Computed values

| formula | symmetry | system | method | isomer shift against Ru metal (Ru) [mm/s] | quadrupole coupling (Ru) [mm/s] | field gradient Vzz (Ru) [×10²¹ V/m²] | field gradient's asymmetry (Ru) |
|---|---|---|---|---|---|---|---|
| BaRuOF4 | Pbcm | 99Ru Mössbauer spectrum | r2SCAN | -0.34 | -0.84 | -10.8 | 0.35 |
| Sc4Ru2RhGa | R-3m | 99Ru Mössbauer spectrum | r2SCAN | -0.02 | -0.23 | -2.95 | 0.00 |
| La2Mg4RuAg | Amm2 | 99Ru Mössbauer spectrum | r2SCAN | -0.35 | 1.03 | 13.3 | 0.55 |
| MnRuRhAl | F-43m | 99Ru Mössbauer spectrum | r2SCAN | -0.34 | -0.03 | -0.40 | 0.00 |
| ThRuSi3 | I4mm | 99Ru Mössbauer spectrum | r2SCAN | -0.16 | -0.42 | -5.36 | 0.00 |
| SrPuRuO6 | P-31c | 99Ru Mössbauer spectrum | r2SCAN | 0.00 | 0.06 | 0.81 | 0.87 |
| Ca2RuN3 | Cmce | 99Ru Mössbauer spectrum | r2SCAN | 0.25 | 0.42 | 5.44 | 0.31 |
| Y3Sc3RuTe2 | P-62m | 99Ru Mössbauer spectrum | r2SCAN | 0.24 | 0.65 | 8.36 | 0.00 |